First-principles data

Sc5Ir4Al (P4/mmm) / r2SCAN / formation energy: -1.00 eV/atom
Hf₈Rh₂O (C2/m, #12) / r2SCAN / unscreened plasma energy of free electrons: 2.79 eV / least unscreened plasma energy over polarisations: 1.79 eV / lowest plasmon: 15.95 eV / sunlight absorbed by an opaque piece: 42 % / daylight through a 10 nm film: 22 % / width of hyperbolic range: 0.00 eV
LiCu₂P₂ (I4/mmm, #139) / r2SCAN / electrons per atom (filled shells, Cu 3d): 9.7 / band centre from the Fermi level (filled shells, Cu 3d): -3.71 eV / electrons per atom (filled shells, P 3p): 4.1 / band centre from the Fermi level (filled shells, P 3p): -4.53 eV
La₁₁Mg₉Pd₄ (Cmmm, #65) / r2SCAN / states at the Fermi level per eV per atom of its element (La 5d): 1.26 / states at the Fermi level per eV per atom of its element (La 4f): 0.11 / states at the Fermi level per eV per atom of its element (Pd 4d): 0.10
NpHTeI (R3m) / r²SCAN+rVV10 / magnetic moment: 0.75 μB/atom
TiCuSi (P-62m) / r2SCAN / plasma frequency: 1.18 eV / rms Fermi velocity: 1.86 ×10⁵ m/s / resistivity times mean free path: 69.6 ×10⁻¹⁶ Ω m² / lowest plasma frequency: 1.15 eV / highest plasma frequency: 1.24 eV / resistivity times mean free path along best axis: 64.4 ×10⁻¹⁶ Ω m²
La₄GeTe₃ (I4/mmm, #139) / r²SCAN+rVV10 / absorption of a small sphere in water (400 to 700 nm): 16 μm²/μm³ / absorption of a small sphere in water (700 to 1350 nm): 13 μm²/μm³
Pd₃Au₂Zn (Cmmm, #65) / r2SCAN / interband ε2 (0.5 eV): 15 / interband ε2 (0.75 eV): 27 / interband ε2 (1 eV): 30 / interband ε2 (1.25 eV): 28 / interband ε2 (1.5 eV): 26 / interband ε2 (2 eV): 17
CaLaNi2Al4 (Amm2) / r2SCAN (remark: metallic, and in good metals electrons carry most of the heat) / bulk over shear modulus: 1.74 / longitudinal sound speed: 5.44 km/s / transverse sound speed: 3.10 km/s / mean sound speed: 3.45 km/s / Debye temperature: 383 K / minimum lattice thermal conductivity: 0.90 W/(m K)
Mg₃Ni₂₀P₆ (Fm3̄m, #225) / r2SCAN / field gradient Vzz (P): 1.42 ×10²¹ V/m² / field gradient's asymmetry (P): 0.00
Mg₂NiAu₈ (Immm, #71) / r2SCAN / formation energy: -0.22 eV/atom
Ni₅O₄(AsO₄)₂ (C2, #5) / HSE06 / calculated least direct gap: 1.57 eV
YCuGeSe₃ (Cmcm, #63) / r2SCAN / volume: 23.5 Å³/atom
Tm₄Si₂O₇S₃ (I4₁/amd, #141) / r2SCAN / electrons per atom (filled shells, S 3p): 4.8 / band centre from the valence band top (filled shells, S 3p): -1.77 eV
C₁₂H₁₀N₂S₂ (P2₁, #4) / r²SCAN+rVV10 / nearest neighbours (C–H): 1.08 Å / nearest neighbours (C–N): 1.29 Å / nearest neighbours (C–C): 1.37 Å / nearest neighbours (C–S): 1.71 Å
SrOsTeO₆ (P312, #149) / r2SCAN / mean spins with what they induce (Os): 2 μB